Simulation summary

compound  system  method  remark  result
amorphous phase of In-Ga-Zn-O with 3:2:1 cation stoichiometry  In atom (bonded to 5 O; 2.64 Å from the defect) at an O vacancy (charge +2; the missing O was bonded to 4 In; nearest metals In at 2.4 Å, In at 2.4 Å, In at 2.6 Å, In at 2.7 Å and Ga at 3.3 Å)  HSE06 on r²SCAN geometries  such values missed their lab check, which had only other elements; a learned potential made the glass; includes a lasting rearrangement of the glass  ¹¹⁵In NQCC (C_Q) 248 MHz
a-InGaO (In:Ga = 1:2)  In atom (bonded to 6 O; 2.46 Å from the defect) (the lower in coupling of 2 such) at interstitial H (charge +1; as a hydroxyl; nearest metals In at 2.5 Å, In at 2.5 Å, In at 2.7 Å, Ga at 2.7 Å and Ga at 2.7 Å)  HSE06 on r²SCAN geometries  such values missed their lab check, which had only other elements; a learned potential made the glass; the sign means little, as η is near 1  ¹¹⁵In NQCC (C_Q) -209 MHz
amorphous phase of In-Ga-Zn-O with 1:3:2 cation stoichiometry  In atom (with a share of the trapped electrons; neighbours O at 2.15, 2.26, 2.30, 2.37 and 2.62 Å; nearest metal In at 2.90 Å; 2.84 Å from the defect) at interstitial H (charge -1; as a hydroxyl; nearest metals Zn at 2.6 Å, Zn at 2.7 Å, Ga at 2.7 Å, In at 2.8 Å and Ga at 2.9 Å)  HSE06 on r²SCAN geometries  such values missed their lab check, which had only other elements; a learned potential made the glass; metals trap two of the electrons, and in HSE06 such forms are almost never as stable as charge +1  ¹¹⁵In NQCC (C_Q) -327 MHz; asymmetry parameter η of the electric field gradient tensor 0.70
a-InGaO (In:Ga = 2:1)  In atom (bonded to 5 O and 1 H; to 6 O without the defect; 1.84 Å from the defect) at an O vacancy holding one H (charge -1; as H on metal; the missing O was bonded to 2 In and 1 Ga; nearest metals Ga at 1.6 Å, In at 1.9 Å, In at 2.4 Å, In at 3.1 Å and Ga at 3.1 Å)  r²SCAN  such values missed their lab check, which had only other elements; a learned potential made the glass; metals trap two of the electrons, and in HSE06 such forms are almost never as stable as charge +1  ¹¹⁵In NQCC (C_Q) 233 MHz; asymmetry parameter η of the electric field gradient tensor 0.14
a-InGaO (In:Ga = 1:1)  In atom (with a share of the trapped electrons; neighbours O at 2.07, 2.14, 2.15 and 2.61 Å; nearest metal Ga at 2.65 Å; 1.69 Å from the defect) at an O vacancy with one H 3.2 Å away (charge -1; as H on metal; the missing O was bonded to 1 In and 2 Ga; the metals nearest to the vacant site are In at 1.7 Å, Ga at 1.7 Å, Ga at 2.2 Å, Ga at 2.6 Å and Ga at 3.5 Å)  r²SCAN  such values missed their lab check, which had only other elements; a learned potential made the glass; metals trap two of the electrons, and in HSE06 such forms are almost never as stable as charge +1; includes a lasting rearrangement of the glass  ¹¹⁵In NQCC (C_Q) -230 MHz; asymmetry parameter η of the electric field gradient tensor 0.36
amorphous phase of In-Ga-Zn-O with 3:1:1 cation stoichiometry  In atom (bonded to 5 O at 2.08 to 2.22 Å), defect-free quenched configuration #5  r²SCAN  such values missed their lab check, which had only other elements; a learned potential made the glass  ¹¹⁵In NQCC (C_Q) 366 MHz; asymmetry parameter η of the electric field gradient tensor 0.44
a-InZnO (In:Zn = 1:3)  In atom (bonded to 6 O; 3.16 Å from the defect) at interstitial H (charge -1; as H on metal; nearest metals Zn at 1.6 Å, In at 1.9 Å, Zn at 2.7 Å, Zn at 3.0 Å and Zn at 3.1 Å)  HSE06 on r²SCAN geometries  such values missed their lab check, which had only other elements; a learned potential made the glass; usually not the lowest form at this charge; the sign means little, as η is near 1  ¹¹⁵In NQCC (C_Q) -210 MHz
amorphous phase of In-Ga-Zn-O with 2:1:1 cation stoichiometry  In atom (bonded to 5 O; 3.14 Å from the defect) at an O vacancy with one H 3.7 Å away (charge -1; as H on metal; the missing O was bonded to 1 In, 1 Ga and 1 Zn; the metals nearest to the vacant site are In at 2.2 Å, In at 2.6 Å, Ga at 3.3 Å, Zn at 3.6 Å and Ga at 3.8 Å)  LAK on r²SCAN geometries  such values missed their lab check, which had only other elements; a learned potential made the glass; it may ionize in a larger cell; metals trap two of the electrons, and in HSE06 such forms are almost never as stable as charge +1; includes a lasting rearrangement of the glass  ¹¹⁵In NQCC (C_Q) 302 MHz